Calculated properties

compound; symmetry; system; method; remark; valence band maximum below the vacuum level [eV]; measured
Ag₂GeTe₃ (110) surface; #36; 13.2 Å thick film; r2SCAN; -; 5.2; -
Bi₂Te₂Se (010) surface; #11; 6.5 Å thick film; r2SCAN; doubtful: the cell's symmetry or starting geometry may have kept it from a lower structure; 5.1; -
Rb2NaRhCl6; P-3m1; (10-10) surface, 6.0 Å film; r2SCAN; -; 5.6; -
PbTe₂ (001) surface; #58; 4.7 Å thick film; HISS+SOC; -; 5.0; -
Cd₂SnO₄ (100) surface; #12; 10.0 Å thick film; PBEsol; -; 6.3; -
Cd₄ZnSe₅ (11-20) surface; #160; 4.2 Å thick film; LDA; -; 5.9; -
InSnBr3; R-3; (11-20) surface, 7.8 Å film; r2SCAN; -; 5.6; -
KYTe₂ (10-10) surface; #166; 7.7 Å thick film; PBEsol; -; 4.5; -
MgTl2SiTe4; I-42m; (100) surface, 12.5 Å film; HISS; -; 6.1; -
Pb2O3; Pnma; (001) surface, 11.7 Å film; r2SCAN; doubtful: the cells may differ in a second way, such as a distortion that only some of them made, so their differences needn't come from the stated change; 5.2; -
NaC; Immm; (010) surface, 10.8 Å film; r2SCAN+D3(BJ); -; 5.4; -
Mo₄AlS₈ (001) surface; #119; 4.8 Å thick film; r2SCAN+D3(BJ); -; 5.0; -
Mg₂Pb₂SnS₅ (11-20) surface; #160; 5.9 Å thick film; HSE06; -; 4.9; -
BaBe2N2; I4/mcm; (101) surface, 7.0 Å film; r2SCAN; -; 3.2; -
BeZnTe2; -; (010) film, about 8 Å thick ({11-20} on the underlying hexagonal axes), with S for the outermost Te; HISS; -; 6.4; -
CaCl₂; -; film with its surfaces parallel to the (101) planes, about 14 Å thick, with fluorine in place of the outermost chlorine; HSE06; -; 6.8; -
Li₃Tl₂Br₅ (010) surface; #12; 4.2 Å thick film; HSE06; -; 7.2; -
RbCaCl3; P4/mbm; (100) surface, 11.1 Å film; HSE12; -; 8.3; -
Sr₂ZnPAs (110) surface; #36; 8.2 Å thick film; PBEsol; -; 3.0; -
CsIBr₂ (10-10) surface; #166; 3.7 Å thick film; HSE12; doubtful: a label or description may not fit the structure that was computed; 7.4; -
MgCdHgS3; -; (010) film, about 8 Å thick ({100} on the underlying tetragonal axes), with Te for the outermost S; HISS; -; 5.5; -
YScAl₂N₄ (11-20) surface; #160; 7.8 Å thick film; PBEsol; -; 3.6; -
Ca₂MnBr₆; -; two-dimensional (2D) nanosheet; HSE06; -; 7.7; -
Li₂BaAs₂ (100) surface; #139; 11.2 Å thick film; TM; -; 2.7; -
WSTe; #6; two-dimensional (2D) nanosheet, 1-layer; mTASK; -; 4.8; -
OsTe2; Pnnm; (010) surface, 12.8 Å film; HSEsol; -; 5.1; -
SnS2; I-42d; (110) surface, 10.1 Å film; r2SCAN; -; 6.8; SnS2 (P-3m1): ionisation energy 6.44 eV (single crystal, 300 K, slight surface contamination, possible band bending, XPS)
TiSn3S8; P2/m; sheet, 1 layer; rev-vdW-DF2; -; 6.6; -
Mg₂AgGaS₄ (100) surface; #121; 11.4 Å thick film; r2SCAN; -; 6.5; -
W₅S₇Se₃; -; two-dimensional (2D) nanosheet; TASK; doubtful; 5.5; -
BaOsCoO₆ (11-20) surface; #149; 5.1 Å thick film; r2SCAN; -; 6.1; -
BiSF; -; O substituting for S in a sheet, 8.33% O; r2SCAN; doubtful; 7.3; -